Computed values

Formula; System; Functional; Remark; ε(+2/0) − E_VBM, Si [eV]
O vacancy near the interface of HfO2/SiO2 on the Si(001) substrate; 0.9 Å deep in a-HfO2, measured from interface 3, the 2nd SiO2/HfO2 interface, coordinated by 2 Hf and 1 Si; HISS; "one site in one model; includes a wider rearrangement of the stack; its rebonding leaves an atom further out short of a bond; not converged with the cell's size; a lower structure may be missing; the same calculation in HSE06 missed its lab check"; 0.97